Li3Ni4O8 (C2/m) was studied in r2SCAN+U, where its conduction-band effective mass equals 2.80 mₑ. Within r²SCAN, cubic CuFeRh<sub>4</sub>Se<sub>8</sub> (F-43m, No. 216) is found to have a conduction-band effective mass of 8.00 mₑ. tetragonal TmBi<sub>2</sub>O<sub>4</sub>Cl (P4/mmm, No. 123) was studied in r²SCAN, where its conduction-band effective mass equals 0.29 mₑ. Within r2SCAN+U, trigonal KMo(SO<sub>4</sub>)<sub>2</sub> (P-3, No. 147) is found to have a conduction-band effective mass of 9.30 mₑ. monoclinic YSiSe<sub>3</sub> (P2<sub>1</sub>/c, No. 14) was studied in r²SCAN, where its conduction-band effective mass equals 1.90 mₑ. Within r2SCAN+rVV10, TlLaGeS4 (P21/m) is found to have a conduction-band effective mass of 0.69 mₑ. Within r²SCAN, orthorhombic Al<sub>5</sub>O<sub>3</sub>N<sub>3</sub> (Pmm2, No. 25) is found to have a conduction-band effective mass of 0.53 mₑ. Within r²SCAN, Ba4Ta2O9 (C2/c) is found to have a conduction-band effective mass of 0.80 mₑ. Rb3Ba2RuO6 (C2/m) was studied in r²SCAN, where its conduction-band effective mass equals 7.90 mₑ. triclinic C<sub>16</sub>H<sub>10</sub>CdCl<sub>2</sub>N<sub>10</sub>S<sub>2</sub> (P-1, No. 2) was studied in r2SCAN+rVV10, where its conduction-band effective mass equals 4.30 mₑ. Within r2SCAN+U, monoclinic Cs<sub>2</sub>NiPd<sub>3</sub>F<sub>12</sub> (C2/m, No. 12) is found to have a conduction-band effective mass of 9.90 mₑ. BaZrNb2O8 (P-3m1) was studied in r²SCAN, where its conduction-band effective mass equals 1.20 mₑ. tetragonal ReAlSi (P4/nmm, No. 129) was studied in r²SCAN, where its conduction-band effective mass equals 0.53 mₑ. Within r²SCAN, AgGaSeS (Cc) is found to have a conduction-band effective mass of 0.15 mₑ. Within r2SCAN+rVV10, monoclinic Pt(NO<sub>3</sub>)<sub>2</sub> (P2<sub>1</sub>/c, No. 14) is found to have a conduction-band effective mass of 2.20 mₑ. Within r²SCAN, KRuO3 (R-3) is found to have a conduction-band effective mass of 20.00 mₑ. monoclinic LiNpMo<sub>2</sub>O<sub>8</sub> (C2, No. 5) was studied in r²SCAN, where its conduction-band effective mass equals 2.30 mₑ. monoclinic K(NH<sub>3</sub>)<sub>2</sub>Cl (C2/c, No. 15) was studied in r2SCAN+rVV10, where its conduction-band effective mass equals 0.48 mₑ. Within r²SCAN, tetragonal BaBi<sub>2</sub>Al<sub>4</sub>O<sub>12</sub> (I4/m, No. 87) is found to have a conduction-band effective mass of 0.56 mₑ. SnVSbO6 (P42nm) was studied in r2SCAN+U, where its conduction-band effective mass equals 0.36 mₑ. Within r2SCAN+rVV10, CsKAuSb (P21/m) is found to have a conduction-band effective mass of 0.42 mₑ. tetragonal Mg<sub>3</sub>PN (P4/mbm, No. 127) was studied in r²SCAN, where its conduction-band effective mass equals 0.33 mₑ. Within r²SCAN, monoclinic Na<sub>3</sub>Sc<sub>2</sub>(PO<sub>4</sub>)<sub>3</sub> (Cc, No. 9) is found to have a conduction-band effective mass of 9.60 mₑ. Within r2SCAN+rVV10, orthorhombic Ba<sub>3</sub>InSb<sub>3</sub> (Cmce, No. 64) is found to have a conduction-band effective mass of 0.50 mₑ. monoclinic Na<sub>3</sub>NdY<sub>2</sub>S<sub>6</sub> (C2/m, No. 12) was studied in r²SCAN, where its conduction-band effective mass equals 0.57 mₑ. Cs2ReO2F4 (C2/m) was studied in r²SCAN, where its conduction-band effective mass equals 24.00 mₑ. orthorhombic Na<sub>4</sub>Sr<sub>3</sub>As<sub>4</sub> (Immm, No. 71) was studied in r2SCAN+rVV10, where its conduction-band effective mass equals 0.54 mₑ. Within r2SCAN+rVV10, SnSO4 (Pnma) is found to have a conduction-band effective mass of 0.89 mₑ. monoclinic Cs<sub>2</sub>Rb<sub>3</sub>OsO<sub>6</sub> (C2/m, No. 12) was studied in r²SCAN, where its conduction-band effective mass equals 2.80 mₑ. Within r2SCAN+rVV10, Bi2ZnS4 (Fd-3m) is found to have a conduction-band effective mass of 0.17 mₑ. hexagonal KGeAs (P6<sub>3</sub>mc, No. 186) was studied in r2SCAN+rVV10, where its conduction-band effective mass equals 0.12 mₑ. monoclinic Sr<sub>6</sub>Sc<sub>2</sub>Al<sub>4</sub>O<sub>15</sub> (C2, No. 5) was studied in r²SCAN, where its conduction-band effective mass equals 0.56 mₑ.